Calculated properties

1. In2Ga2AlAs5 (R3m): BEEF-vdW atomic volume 26.4 Å^3/atom
2. Au2In3Sn (P-4m2): r²SCAN+SOC density of states within about 0.2 eV of the Fermi energy 0.283 states/eV per atom
3. LuWO4 (P2/c), 5 GPa: r²SCAN a-axis lattice constant 5.017 Å, lattice parameter b 5.408 Å, unit-cell edge length c 5.113 Å, volumetric mass density 10.23 g/cm3, mean distance to the closest neighbouring atom 1.946 Å, shortest O–neighbor distance in the first coordination shell 1.842 Å
4. TaWCoRu5 (Immm): PBEsol longitudinal sound speed in the polycrystalline material 6.102 km s⁻¹, speed of sound (shear waves, polycrystal) 3.329 km s⁻¹, Debye temperature derived from elastic moduli 462.0 K